Computed values

[r2SCAN+rVV10] La2YBi3 [P-3m1, #164]: shortest Y–Bi bond length = 3.19 Å, shortest La–Bi bond length = 3.29 Å
[r2SCAN] AlB2-type BaGa2 [P6/mmm, #191]: spectral width of the indefinite-permittivity range = 0.00 eV, average imaginary part of the interband relative permittivity (800–2500 nm) = 23
[r2SCAN] Ni5SnSb [P4/mmm]: real dielectric function ε_1(633 nm) = -11, imaginary part of the dielectric function at 633 nm = 16
[r2SCAN] Ta3W2Mo [Cmmm]: average Bader volume of Ta = 14.9 Å^3, average Bader volume of W = 19.1 Å^3, average Bader volume of Mo = 17.4 Å^3
[HSE06] AgInO(SeO4) [C2/c]: calculated direct gap E_g^dir = 2.47 eV, calculated energy gap including spin-orbit interaction = 2.26 eV
[r2SCAN] MgPtSn2 [Cmcm]: mean atomic volume = 21.4 A^3/atom
[r2SCAN] YCrPoO6 [P-31c, #163]: net magnetic moment μ = 0.00 Bohr magnetons per atom
[r2SCAN] La6MnSn2S14 [P3, #143]: N_V (300 K) = 3.3e+20 cm^-3, energy separation to the next valence band of the same spin = 0.00 eV, E_VBM − E_VBM(opposite spin) = 0.54 eV